{"compound": "amorphous form of Ga2O3", "system": "Ga atom (neighbours O at 1.89, 1.91, 2.05 and 2.13 Å; nearest metal Ga at 3.10 Å; 1.77 Å from the defect) with the most spin in its sphere at an O vacancy (charge +1; the missing O was bonded to 3 Ga; nearest metals Ga at 1.8 Å, Ga at 1.9 Å, Ga at 2.6 Å, Ga at 3.1 Å and Ga at 3.5 Å)", "method": "r²SCAN", "remark": "not checked against measurements; a learned potential made the glass; this method's Ga and In couplings were 30 to 70% too small in two measured radicals; the isotropic part lacks core polarization; this form is never the stable one in HSE06", "isotropic hyperfine parameter for ⁶⁹Ga [MHz]": 2622, "smallest-magnitude principal value of the ⁶⁹Ga hyperfine tensor [MHz]": 2564, "principal ⁶⁹Ga hyperfine coupling constant of intermediate magnitude [MHz]": 2567, "⁶⁹Ga hyperfine tensor eigenvalue of greatest magnitude [MHz]": 2735}
{"compound": "N2H4* dissociation to NH2NH* and H* on Ir(111) with 1.2 preadsorbed methylcyclopentadienyl groups per nm²", "system": "simulation cell of 1.61 nm² in the surface plane", "method": "harmonic transition-state theory on rev-vdW-DF2", "remark": "this method missed its lab check on clean surfaces' barriers", "log10 of the forward rate constant in s⁻¹ at 200 °C": 6.3, "log10 of the forward rate constant in s⁻¹ at 300 °C": 7.2, "log10 of the forward rate constant in s⁻¹ at 400 °C": 7.9, "log₁₀(k_−1/s⁻¹), reverse step, per site with θ = 1 for each reacting adsorbate, T = 300 °C": 5.6}
{"compound": "La_Hf substitution in the Ti3AlC(001)/amorphous HfO2/Ti3AlC(001) sandwich", "system": "2.7 angstrom from the electrode's outer atomic plane at interface no. 1, bonding partners 1 Al and 5 O, 7.2×10¹³ per square centimetre", "method": "LAK", "remark": "one site in one model; not checked against measurements", "energy of formation with respect to double hexagonal close-packed lanthanum and hexagonal close-packed hafnium, with the Fermi level set by the electrode [eV]": -0.60}
{"compound": "Pt5Al3", "space_group": "Pbam", "system": "relaxed using the r2SCAN functional, c the shortest axis and b the longest", "method": "r²SCAN + Boltzmann transport with a constant mean free path", "remark": "this method missed its lab check", "apparent carrier conc. n_Hall at 295 K (from magnitude of avg. RH) [×10²² cm⁻³]": 1.11, "295 K Hall mobility per nm of MFP [cm²/(V s)]": 2.84}
{"compound": "β-Si3N4(0001) with NH2 and NH coverages of 6.0 and 6.0 nm⁻²", "system": "etch step (*N)2(*NH)SiBr + HF(g) → (*N)2SiBrF···*NH2 (HF adding across the Si-N back bond (to *NH)), periodic slab with a lateral area of 1.50 nm²", "method": "r²SCAN+rVV10", "remark": "other bonds change too; the product isn't quite the equation's", "ΔZPE of reaction, from isolated reactants to product [eV]": 0.13}
{"compound": "cubic boron arsenide", "system": "B-site Sn (SnB), charge +1, defect conc. 1E20 cm-3, w/o free-carrier scattering", "method": "r²SCAN + T-matrix and Boltzmann transport", "remark": "this method missed its lab check on dopants that give free carriers", "phonon thermal conductivity at 200 K [W/(m K)]": 177, "phonon thermal conductivity at 400 K [W/(m K)]": 119, "phonon thermal conductivity at 600 K [W/(m K)]": 96.3}
{"compound": "methyl-terminated amorphous SiO2 with residual OH (2.8 Si-CH3 and 1.4 OH per nm²), a model of SiOCH", "system": "bis(diethylamino)silane adsorbed, lateral cell area: 1.45 nm²", "method": "optB88-vdW//r²SCAN+rVV10", "remark": "not checked against measurements; one patch of a glass that a learned potential made; the slab may have a lower form", "energy of molecular adsorption, with negative values meaning bound [eV]": -1.29}
{"compound": "amorphous TiO2 with 4.1 OH per nm²", "system": "reaction SiMe3(NMe2) → SiC5H15N(H)* (in which the surface's O-H bond parts, with what it took from the surface in brackets; SiMe3(NMe2) = (dimethylamino)trimethylsilane), 1.46 nm² cell", "method": "r²SCAN+rVV10", "remark": "not checked against measurements; one patch of a glass that a learned potential made", "E(adsorbed products) − E(separated reactants) [eV]": -1.56}
{"compound": "single Pd atom on free-standing graphene with a six-atom vacancy (one ring removed) whose 6 edge atoms are each terminated by one F", "method": "rev-vdW-DF2 on r²SCAN+rVV10 geometries", "remark": "the same calculation in r2SCAN+rVV10 missed its lab check", "E_ads at the most favorable site, referenced to the isolated atom, positive for binding [eV]": 1.56, "energy of the transition state for crossing the sheet, with the free atom as zero [eV]": 0.30, "relative energy of the deepest site (zero: adatom on pristine sheet) [eV]": -0.25, "saddle-point energy for permeation through the sheet, relative to an adatom on the pristine sheet [eV]": 1.60}
{"compound": "loss of one Cl atom from adsorbed AlHCl to the Ru(0001) surface, leaving AlH* and Cl*", "method": "rev-vdW-DF2", "remark": "this method missed its lab check", "intrinsic activation energy of the surface step, from the adsorbed reactant [eV]": 0.62}
{"compound": "hydrogenated amorphous SiC with 42 atomic percent hydrogen (simulated as Si40C44H60)", "system": "reaction Si-Si + HCl → Si-Cl + H-Si of one molecule with one Si-Si bond, at one 2.39 Å bond picked as typical, with the attacked Si bonded to 2 C and 2 Si, and the leaving Si to 1 H, 2 C and 1 Si at angles of 98°, 116° and 116° to the bond", "method": "PBE0-D3(BJ) on r²SCAN+rVV10 geometries", "remark": "barely checked against measurements; the glass is a bond-switching model; probably about 0.2 eV too low, to judge by coupled cluster on molecules", "barrier height ΔE‡ relative to the infinitely separated molecule and glass [eV]": 1.33, "E_act with respect to the molecule's most favorable state next to the bond [eV]": 1.27}
{"compound": "pristine AlN (10-10) facet", "system": "F atom (bonded to Al of the surface) of reacted CF2 (split into CF (on Al and N) and F (on Al)), at a coverage of 1.08/nm²", "method": "r²SCAN ΔSCF on r²SCAN+rVV10 geometries", "remark": "its lab check passed, but had no case like this; other products may be lower", "F 1s binding energy (referenced to the vacuum level of the adsorbate-free surface, calibrated to one measured line) [eV]": 689.13}
{"compound": "tetragonal (P42/nmc) HfO2 with Al on 12.5% of the cation sites, Ge on 6.25% of the cation sites and compensating vacancies on 3.12% of the O sites", "system": "stress-free, one quasi-random Hf26Al4Ge2O62 cell", "method": "DFT-LDA", "remark": "not checked against measurements; the tetragonal cell is distorted, and is tetragonal only on average", "smallest of the three pseudocubic lattice parameters [angstrom]": 4.959, "pseudocubic lattice parameter bpc, with apc ≤ bpc ≤ cpc [angstrom]": 4.981, "max(apc, bpc, cpc) [angstrom]": 5.085}
{"compound": "2H-WSe2", "space_group": "P63/mmc", "system": "Al on W's site", "method": "DD-RSH-CAM", "remark": "this method missed its lab check", "acceptor ionization energy (0/-) [eV]": 0.54, "trap depth Ec − Et (0/-) [eV]": 0.97, "trap level Et − Ev (-/2-) [eV]": 1.04, "trap depth Ec − Et (-/2-) [eV]": 0.46}
{"compound": "gas-phase reaction MoCp2H2 + NH3 → MoCpH2(NH2) + CpH", "method": "CCSD(T)//PBE0-D3(BJ)", "remark": "not checked against measurements; the saddle lies below the separated products; the barrier from the reactants' complex may be much higher", "ΔH^‡ at 298 K for one step, referenced to isolated reactants [kJ mol⁻¹]": 210.7}
{"compound": "pristine Mo(110)", "system": "ordered monolayer of the alkyne C6H10 (R-C≡CH → RCC* + ½ H2, R = butyl), coverage 3.58 molecules nm⁻², 1 per surface cell", "method": "optB88-vdW on rev-vdW-DF2 geometries", "remark": "this kind of calculation missed its lab check; such changes were mostly too negative; noisy by about 0.05 eV", "work function change upon coating [eV]": -0.85}
{"compound": "aqueous oxidation of the Si-H bond of Si(SiH3)(CH3)(OH)-H (a cluster model of silicon with carbon) by HO2⁻", "system": "reactants plus 3 explicit H2O, etchant conc. 1 M, multistep oxidative route", "method": "DLPNO-CCSD(T)/CBS//B3LYP-D4 plus ωB97M-V/SMD solvation", "remark": "this method missed its lab check", "overall free-energy barrier ΔG‡ (25 °C, largest climb from the reactants or any earlier minimum) [kJ mol⁻¹]": 53.8, "lg(k/s⁻¹) per bond from Eyring theory at 25 °C and c(etchant) = 1 mol/L": 3.4}
{"compound": "freestanding (100)-oriented film of rocksalt MgO (Fm-3m, 8 cation layers thick)", "system": "after in-plane lattice relaxation, areas referred to the as-cut slab, bare surfaces", "method": "r²SCAN+rVV10", "remark": "not checked against measurements", "E_surf (mean of both faces) [J/m2]": 1.25, "energy relative to the bulk rock salt (Fm-3m) phase [meV per cation]": 170.4, "vacuum-level difference ΔE_vac between the two sides (absolute value) [eV]": 0.00}
{"compound": "gas-phase reaction MoO2Br2 + SiH3OH → MoO2(OSiH3)Br + HBr", "system": "second reactant: a molecular model of a lone silanol, in its smallest model; surface modeled: silica", "method": "PW6B95-D3(BJ)//ωB97X-D3(BJ)", "remark": "not checked against measurements", "ΔH_rxn at 298 K [kJ mol⁻¹]": 6.1}
{"compound": "cyclopentadiene molecule adsorbed on the (211) face of rhodium", "method": "rev-vdW-DF2", "remark": "this method missed its lab check on binding energies", "adsorption free energy in the harmonic approximation at 200 °C and 10 Pa [eV]": -1.42, "adsorption free energy in the harmonic approximation at 300 °C and 10 Pa [eV]": -1.14, "adsorption free energy in the harmonic approximation at 400 °C and 10 Pa [eV]": -0.87}
{"compound": "Si0.5Ge0.5(100)-(2×1), with one Cl on each dimer atom", "system": "etch step (*Ge)2SiCl2 + HCl(g) → (*Ge)SiCl3 + *GeH (HCl breaking the Si-Ge back bond; once the site has reacted with 1 HCl), at the Si that starts bonded to Cl at 2.05, Cl at 2.07, Ge at 2.40 and Ge at 2.41 Å, whose 2.41 Å bond breaks, 1.22 nm² cell", "method": "HSE06-D3(BJ)//r²SCAN+rVV10 with a ωB97M-V cluster correction", "remark": "r2SCAN+rVV10 missed its lab check on barriers; includes the strain of a crowded layer; one random arrangement of the alloy; other bonds change too", "reverse barrier [eV]": 1.22}
{"compound": "amorphous In-Ga-Zn oxide (In:Ga:Zn = 3:1:1)", "system": "In atom (bonded to 6 O; 3.57 Å from the defect) at interstitial H (charge -1; as H on metal; nearest metals Ga at 1.6 Å, Ga at 2.1 Å, Ga at 3.1 Å, In at 3.2 Å and In at 3.2 Å)", "method": "r²SCAN", "remark": "such values missed their lab check, which had only other elements; a learned potential made the glass; usually not the lowest form at this charge", "quadrupole coupling constant C_Q of ¹¹⁵In [MHz]": -231, "asymmetry ηQ of the quadrupole coupling tensor": 0.88}
{"compound": "an interstitial H2 molecule in amorphous Ga-Zn oxide (Ga:Zn = 1:5)", "system": "mean over sites beside voids", "method": "HSE06 (relaxed in HSE06)", "remark": "a learned potential made the glass; not checked against measurements", "minimum activation energy for one-step splitting of H2 into one metal-bonded H and one OH group at charge 0 [eV]": 0.54, "lowest single-jump migration energy Em of H2 (charge 0) [eV]": 0.81}
{"compound": "a-InGaZnO4 functionalized with OH at 6.9 groups/nm²", "system": "surface O atom (bonded to Ga and Zn, and to Ga of the adsorbate; 0.6 Å below the adsorbate-free surface's top heavy atom) beside reacted GaMe3 (split into C2H6Ga (on O) and CH3 (on Ga)), at a coverage of 0.86/nm²", "method": "r²SCAN+rVV10", "remark": "one small patch, and a learned potential made the glass; the surface is metastable, as it has a lower form; other products may be lower", "O–Ga bond length [angstrom]": 1.85, "O–Zn bond length [angstrom]": 1.92, "O–Ga(ads) bond length [angstrom]": 1.90}